Computed values

chalcopyrite CuBS2(101) grown on tetragonal HfO2(001) was studied in r2SCAN+rVV10, where its W_sep equals 0.796 J m⁻², its shortest interfacial contact distance equals 1.95 Å and its interfacial dipole shift equals -0.108 eV.